Computed values

HISS gives O vacancy in the vicinity of the a-In₃GaZn₂O₈/a-Al₂O₃ interface (z = 2.6 Å into amorphous In₃GaZn₂O₈, with z = 0 at interface 1) (remark: one site in one model; shallow levels aren't counted; the defect moves or rebonds away from this site; a lower structure may be missing) a stable charge with the Fermi level at the VBM of amorphous In3GaZn2O8 of 2 e and a stable charge with the Fermi level at the CBM of amorphous In3GaZn2O8 of 0.00 e.